Simulation summary

With r²SCAN, we obtain for Be2CO4 (space group R-3) a V/N of 7.4 Å^3/atom.

With r²SCAN+rVV10, we obtain for Zn4Be3H4Te5 (space group P-4) a net magnetic moment μ of 0.00 μ_B/atom.

With r²SCAN+U, we obtain for K3Li6BaMn2O8 (space group C2/c) (remark: the magnetic order is undecided) a largest atom-resolved magnetic moment of 3.82 μ_B, a saturation magnetic polarisation J_s of 0.00 T and a FM stabilisation energy against the most favourable competing order of -2 meV per magnetic atom.

With r²SCAN, we obtain for a (104)-oriented surface of Mn3FeCo4 intermetallic (space group P4/mmm) a γ_surf of 2.48 J/m^2.

With r²SCAN, we obtain for ThAgAsO (space group R-3m) a mass per unit volume of 9.08 g/cm3, a decomposition energy (negative if stable) of 121 meV/atom and a cohesive energy E_c of 5.56 eV per atom.

With HSE, we obtain for LaOCl (space group R-3m) a theoretical bandgap of 5.50 eV.

With r²SCAN, we obtain for breithauptite (nickel antimonide) (space group P63/mmc) (temperature: 1300, phases: crystal) an AIMD crystal volume at 1300 K of 18.19 Å^3/atom.

With r²SCAN+rVV10, we obtain for α-copper indium diselenide a mass per unit volume of 5.77 g/cm3, a decomposition energy (negative if stable) of -33 meV/atom and a cohesive energy E_c of 3.58 eV per atom. Experiment gives it a density of 5.77 g/cm³ (chalcopyrite) and a cohesive energy of 3.239 eV per atom (heat of atomization).

Calculations on RbPb4(AsO4)3 (space group P63) with r²SCAN+rVV10 yield a mass per unit volume of 6.73 g/cm3 and a cohesive energy E_c of 4.39 eV per atom.

Calculations on cesium gadolinium scandium oxide (Cs3GdSc2O6) (space group C2/m) with HSE yield a theoretical bandgap of 3.58 eV.

With HSE06+D3, we obtain for Cs8TaNbAs2S6 (space group P1) a theoretical bandgap of 2.56 eV.

With r²SCAN, we obtain for FeB2 (space group P21/m) a mass per unit volume of 6.06 g/cm3, a decomposition energy (negative if stable) of 50 meV/atom, a cohesive energy E_c of 5.81 eV per atom and a total DOS at the Fermi energy of 0.04 per eV per atom.

Calculations on Sc4N3H3 (space group C2/m) with r²SCAN yield a net magnetic moment μ of 0.00 μ_B/atom.

With r²SCAN+rVV10, we obtain for the (011) surface of Y5Ge4Se14 (space group P1) (remark: may be polar) a γ_surf of 0.60 J/m^2.

With r²SCAN+rVV10, we obtain for the (10-11) surface of Ba2Pt3Ge3 (space group P63/mcm) (remark: may be polar) a γ_surf of 0.56 J/m^2.

Calculations on Rb2HfO2(O2) (space group C2/c) (nonmagnetic calculation) with r²SCAN yield a formation energy per atom of -2.34 eV per atom.